Computed values

| Formula | Symmetry | Case | Functional | Remark | Computed bandgap energy [eV] | measured |
|---|---|---|---|---|---|---|
| CoC | Pnma, No. 62 | - | r²SCAN | - | 0.00 | - |
| Ag4SeTe | Pc | at 1 GPa | LDA | doubtful: the gap is so narrow that the bands may be crossed or inverted | 0.10 | - |
| TaScSr2O6 | P4/mmm, No. 123 | - | GGA-PBE | - | 1.36 | - |
| Sn3S5Se | P3m1, No. 156 | +1% uniaxial strain along [11-20] | PBE0@PBE | - | 2.10 | - |
| SnGe2SiO8 | P2, No. 3 | - | HSE06@PBE | - | 3.58 | - |
| AlScN2O8 | C2, No. 5 | on the lattice of GaAlN2O8 | GGA-PBEsol | - | 3.86 | - |
| Ag | Im-3m | - | rev-vdW-DF2 | - | 0.00 | Ag (phase not stated): band gap = 0 eV (a metal, no gap) |
| β-SbO2 | C2/c | - | HSE06@PBE | - | 3.30 | SbO2 (phase not stated): optical gap = 2.95 eV (UV spectroscopy) |
| InSbTe3 | - | two-dimensional crystal, +0.8% biaxial strain in its plane | MS2 | - | 0.42 | - |
| AlB7N8 | Cm, No. 8 | - | GFN1-xTB (tight binding) | - | 4.14 | - |
| SrBiO3 | P21/c | +3% biaxial strain in the (001) plane | GGA-PBEsol | - | 0.31 | - |
| Hf2CaPbO6 | I-42m, No. 121 | - | HSE06@PBE | - | 4.75 | - |